Calculated properties

HSE06 hybrid DFT run on near-interface Cu_Ga plus H in an a-HfO₂/a-InGaZnO₄ stack, depth in a-InGaZnO₄ = 3.1 Å, relative to interface 1 (remark: one site in one model; the glass itself may hold the carrier; not checked against measurements) finished: transition level above valence band of amorphous InGaZnO4 (+1/0) = 0.88 eV
binary-encounter-Bethe (BEB) theory on G0W0 levels//ωB97X-D3(BJ) run on gaseous YCl2(OEt), name: dichloro(ethoxo)yttrium (remark: not checked against measurements) finished: total electron-impact ionization cross section at 100 eV = 18.3 Å², total electron-impact ionization cross section at 200 eV = 14.4 Å², total electron-impact ionization cross section at 500 eV = 8.41 Å², total electron-impact ionization cross section at 1000 eV = 5.08 Å²
r2SCAN meta-GGA run on indium sesquioxide (space group Ia3̄, #206), bixbyite, sheared along [111̄] on (011) planes, other stresses held at zero finished: distance between the In-O neighbours that the load stretches most (at 17.5% shear strain) = 2.440 Å, distance between the In-O neighbours that the load stretches most (at 21% shear strain) = 2.565 Å, distance between the In-O neighbours that the load stretches most (at 24.5% shear strain) = 2.789 Å, distance between the In-O neighbours that the load stretches most (at 28% shear strain) = 3.048 Å
DFT (PBEsol) run on a-SiO₂ (4.1 OH/nm²), band of the bend of OH bonded to Si (mixed with the motion of the slab's own bonds; the higher in wavenumber of 2 such; one mode per cell) at the reacting site before the step O-H* + Si2Cl6 → O-Si(SiCl3)Cl2* + HCl (SiCl3 = trichlorosilyl), A_cell = 1.5 nm² (remark: such values missed their lab check in r2SCAN+rVV10; one small patch, and a learned potential made the glass; less sure, as it couples to atoms that were held) finished: harmonic wavenumber = 852 cm-1